| Crystal | System | Functional | Remark | Result |
|---|---|---|---|---|
| SiBr2I2* → SiBr2I* + I* on the Si-terminated Mo5Si3(110) surface | - | rev-vdW-DF2 | a much lower path may exist; DFT didn't follow the whole path | TS Si···I distance (bond cleavage) 2.88 Å; magnitude of the imaginary frequency at the transition state in the rigid-slab approximation 25 cm^-1; net Bader charge on the adsorbate in the activated complex -0.29 e; zero-point energy contribution to the forward activation barrier -0.01 eV |
| I loss from SiH2I2* to give SiH2I* and I* on the Si-terminated (111) facet of CoSi2 already carrying 5.4 Co adatoms per nm² | cell cross-section 1.12 nm^2 | rev-vdW-DF2 | the saddle has no imaginary mode on a rigid slab; the barrier may be too low, as DFT didn't follow the whole path; an earlier saddle may be higher | TS Si···I distance (bond cleavage) 3.35 Å; net Bader charge on the adsorbate in the activated complex -0.23 e; zero-point energy contribution to the forward activation barrier 0.02 eV |
| the reaction SiBr2I* → SiBr2* + I* on Si-terminated HfSi(210) (axes b < c < a) | - | rev-vdW-DF2 | - | TS Si···I distance (bond cleavage) 3.17 Å; magnitude of the imaginary frequency at the transition state in the rigid-slab approximation 61 cm^-1; net Bader charge on the adsorbate in the activated complex -0.86 e; zero-point energy contribution to the forward activation barrier -0.01 eV |